Simulation summary

formula, system, theory, remark, result
O vacancy with added H near the interface of monoclinic HfO2(001) on amorphous SiO2, "within monoclinic HfO2, 2.5 Å away from interface no. 1", r²SCAN, one site in one model; a nearby site is lower; a lower state of another sort isn't counted; not checked against measurements, energy gain on capture of a free H atom (positive if bound) without change of the charge state +1 3.71 eV; binding energy (positive if bound) relative to a free H atom (Fermi level at mid-gap of monoclinic HfO2) 3.19 eV
As on Ga's site with added H near the interface of Al2O3 on cation-terminated In0.5Ga0.5As(001), "0.6 Å into the In0.5Ga0.5As from interface 1, its upper cation-terminated (001) face against Al2O3", HISS, one site in one model; the passivant doesn't stay bonded at the defect; not checked against measurements, energy gain on capture of a free H atom (positive if bound) without change of the charge state +2 1.55 eV; energy gain on capture of a free H atom (positive if bound) without change of the charge state 0 2.04 eV; binding energy relative to an isolated H atom (positive if bound) with the Fermi level at the valence band maximum of In0.5Ga0.5As 2.07 eV
carbon substituting for oxygen together with added hydrogen near the amorphous HfO2/amorphous InGaZnO4 interface, at a depth of 1.0 Å in amorphous InGaZnO4 from interface 2, HISS, one site in one model; the passivant doesn't stay bonded at the defect; includes a wider rearrangement of the stack; not checked against measurements, energy gain on capture of a free H atom (positive if bound) without change of the charge state +4 1.64 eV
C_Si with additional H in the near-interface region of SiO2/4H-SiC(11-20), "interface 1, depth 2.3 Å on the 4H-SiC side", HSE06, one site in one model; its depth differs with its charge; not checked against measurements, energy gain on capture of a free H atom (positive if bound) without change of the charge state +1 3.62 eV; binding energy with respect to free atomic hydrogen (positive when bound) for EF at the valence band edge of 4H-SiC 3.29 eV